DFT results

Rh2VSn (space group I4/mmm) by r2SCAN meta-GGA → largest atomic moment 1.81 μB, magnetisation 0.00 T, size of the spin polarisation at Fermi level 0.00 %, lead of parallel spins over the best other order -8 meV per magnetic atom